DFT results

C$_{11}$H$_{12}$ClN$_{3}$O (space group P$\bar{1}$, #2) / r2SCAN+rVV10 / d$_{NN}$(H–O) 0.98 Å / d$_{NN}$(H–N) 1.04 Å / d$_{NN}$(C–H) 1.08 Å / d$_{NN}$(C–N) 1.31 Å / C–C nearest-neighbor distance 1.37 Å / d$_{NN}$(H–Cl) 2.03 Å
YScPt$_{2}$ (space group Amm2, #38) / r2SCAN meta-GGA / ε″ (interband, 3 eV) 13 / ε″ (interband, 5 eV) 8.3
Y2ZrIr4Ge3 (space group P-4m2) / r2SCAN meta-GGA / N(E$_{F}$) with SOC 0.39 per eV per atom
Y6PtTe2 (space group P-62m) / r2SCAN+rVV10 / Te 5p electron count per atom (filled states) 4.4 / mean energy of the filled tellurium 5p states measured from the Fermi level -4.42 eV
Zr$_{5}$Co (space group Cm, #8) / r2SCAN meta-GGA / largest sphere-integrated spin magnetisation 0.93 μ_B
UIr$_{3}$B$_{2}$ (space group P6/mmm, #191) / r2SCAN meta-GGA / N(E$_{F}$) with SOC 0.44 per eV per atom
KLiPuCl5 (space group C2/c) / HSE06 hybrid DFT / theoretical bandgap 3.52 eV
Rb2KMg3H9 (space group R-3m) / r2SCAN shifted to the HSE06 gap / direct absorption onset at α = 1 μm⁻¹ 4.90 eV / theoretical absorption onset energy minus bandgap 0.97 eV / direct absorption onset at α = 10 μm⁻¹ 5.59 eV / direct absorption coefficient at 589 nm 0.00 per μm / ideal solar cell efficiency for a 0.5 μm thick absorber with direct absorption only 0.0 %
Hg(PF$_{6}$)I (space group P1, #1) / HSE06 hybrid DFT / theoretical bandgap 2.82 eV
CuGePSe (space group R3m, #160) / r2SCAN meta-GGA / optical dielectric constant (real part, 633 nm) 9.8 / ε″(633 nm) 4.8
NbVZn$_{4}$ (space group F$\bar{4}$3m, #216) / r2SCAN meta-GGA / mean Bader atomic volume of niobium 17.0 Å^3 / mean Bader atomic volume of vanadium 13.0 Å^3 / mean Bader atomic volume of zinc 13.9 Å^3
HgTl2Te (space group R-3m) / HSE06 hybrid DFT / theoretical bandgap 0.34 eV
CaIn$_{2}$Bi$_{2}$ (space group P6$_{3}$/mmc, #194) / r2SCAN+rVV10 / V/N 33.7 Å³/atom
SrLa$_{2}$Co$_{3}$O$_{9}$ (space group P$\bar{1}$, #2) / r2SCAN+U / net magnetic moment μ 0.47 μB per atom
Mg$_{5}$IrPd$_{4}$ (space group P4/mmm, #123) / r2SCAN meta-GGA / modulus of rigidity 43.1 GPa / Young modulus 115 GPa / Poisson ratio 0.33 / crystallographic density D$_{x}$ 7.94 g/cc / bulk modulus B 114 GPa / universal anisotropy 2.9
SrCu2Ga (space group R-3m) / r2SCAN meta-GGA / unscreened Drude plasma energy 5.87 eV / minimum unscreened ħω_p over polarizations 2.47 eV / energy of the lowest-lying plasmon 3.21 eV / width of the transparency window above the plasmon 0.00 eV / LSPR quality factor −ε′/ε″ (λ = 633 nm) 1.5 / α$_{s}$ (opaque sample) 33 %
Ba$_{4}$AgAu (space group C2/c, #15) / r2SCAN+rVV10 / average Bader charge of Ba 0.78 e / average Bader charge of Ag -1.47 e / average Bader charge of Au -1.66 e
Ce$_{5}$PrN$_{6}$ (space group C2/m, #12) / r2SCAN meta-GGA / mean Bader atomic volume of cerium 18.1 Å^3 / mean Bader atomic volume of praseodymium 18.7 Å^3 / mean Bader atomic volume of nitrogen 14.9 Å^3
Zn3Cr4(PO4)6 (space group P-1) / r2SCAN+U / modulus of rigidity 70.8 GPa / Young modulus 183 GPa / Poisson ratio 0.29 / crystallographic density D$_{x}$ 4.05 g/cc / bulk modulus B 142 GPa / universal anisotropy 0.47
Ce2Hf2O5S2 (space group I4/mmm) / r2SCAN meta-GGA / O 2p electron count per atom (filled states) 4.9 / centre of gravity of the occupied O 2p states with respect to the top of the valence band -5.36 eV / S 3p electron count per atom (filled states) 4.6 / centre of gravity of the occupied S 3p states with respect to the top of the valence band -3.42 eV
Pt$_{2}$CuIn (space group I4/mmm, #139) / r2SCAN meta-GGA / theoretical bandgap 0.00 eV
FeRu6Ga5 (space group Cmmm) / r2SCAN meta-GGA / elastic modulus c$_{44}$ 130 GPa / elastic modulus c$_{55}$ 134 GPa / elastic modulus c$_{66}$ 82.0 GPa
U$_{3}$O$_{7}$F (space group Amm2, #38) / r2SCAN+U shifted to the HSE06 gap / n$_{∞}$ 2.10 / clamped-ion dielectric permittivity ε(∞) 4.41 / refractive index at 589 nm 2.17 / Δn(λ → ∞) 0.162 / birefringence at a wavelength of 589 nm 0.168 / V$_{d}$ 22
SrAu$_{10}$Ga$_{2}$ (space group Fmmm, #69) / r2SCAN meta-GGA / lightness in the CIE L*a*b* color space 89 / a* value -2 / b* value 9 / CIELAB chroma C* 9